Simulation summary

Calculations on Hf_La in Mg6La2Si3 (magnesium lanthanum silicide) (P31m, No. 157) (1 in 12) with r²SCAN (remark: doubtful: the cells may differ in a second way, such as a distortion that only some of them made, so their differences needn't come from the stated change) yield a doped-site bond distance d_avg, averaged over the 15 nearest neighbours of 3.422 angstrom.